compound, symmetry, method, result
WNbC₂, "Pmm2, orthorhombic", r2SCAN, electronic density of states near the Fermi level (within about 0.2 eV) 0.596 states/eV per atom; mean Fermi velocity ⟨vF⟩ 3.693 10⁵ m/s; Drude plasma energy ħω_p averaged over directions 4.984 eV; mean ρ0 × λ over crystal directions 8.875 10⁻¹⁶ Ω m²
Ti₂Ga, "P6₃/mmc, hexagonal", LDA, electronic density of states near the Fermi level (within about 0.2 eV) 1.186 states/eV per atom